## (2×1)-reconstructed Si(100) surface with each dimer capped by one OH and one H and all OH on the same side of the row, band of the skeletal bend at N bonded to two C and Hf (mixed with the skeletal bend at Hf bonded to three N and O; 2 modes per cell) at the reacting site after the step O-H* + Hf(NEtMe)4 → O-Hf(NEtMe)3* + HNEtMe, A_cell = 1.2 nm²
PBEsol results
remark: the product may have lower forms
intensity-weighted band center in the harmonic approximation: 415 cm⁻¹

## α-quartz SiO2 (space group P3221), interstitial H next to interstitial O, charge +1, C1 symmetry, local vibrational mode: the highest of 3, mainly a stretch of O-H
r2SCAN results
remark: rough, as the stretch pulls hard on its neighbours
harmonic wavenumber ν̃: 3143 cm⁻¹
harmonic vibrational frequency of the deuterated defect (H → D): 2299 cm⁻¹
harmonic wavenumber after ¹⁶O → ¹⁸O isotopic substitution of the defect's oxygen: 3132 cm⁻¹

## β-Si3N4(0001) with 6.0 NH2 and 6.0 NH per nm², band of the antisymmetric N-H stretch of weakly hydrogen-bonded NH2 bonded to Si (5 modes per cell) at the reacting site after the step N-H* + MoCl5 → N-MoCl4* + HCl, 1.5 nm² cell
r2SCAN+rVV10 results
remark: such values missed their lab check in r2SCAN+rVV10; the product may have lower forms
intensity-weighted band center in the harmonic approximation: 3601 cm⁻¹
harmonic freq. (deuterated, H → D): 2651 cm⁻¹

## m-HfO2, Si_{Hf}–Mg_{Hf} complex, charge -2, C1 symmetry, local vibrational mode: the highest of 2, mainly a stretch of O-Si
HSE06 at r2SCAN's lattice results
remark: its lab check passed, but had no case like this
harmonic wavenumber ν̃: 923 cm⁻¹

## a-Al2O3 with 7.2 surface OH sites per nm², band of the rock of CH3 bonded to Si (mixed with the antisymmetric Si-C stretch of CH3 bonded to Si; the lower in wavenumber of 2 such; 2 modes per cell) at the reacting site after the step O-H* + SiMe3(NMe2) → O-SiMe3* + HNMe2, A_cell = 1.1 nm²
r2SCAN+rVV10 results
remark: such values missed their lab check in r2SCAN+rVV10; one small patch, and a learned potential made the glass; the product may have lower forms
intensity-weighted band center in the harmonic approximation: 754 cm⁻¹
harmonic freq. (deuterated, H → D): 613 cm⁻¹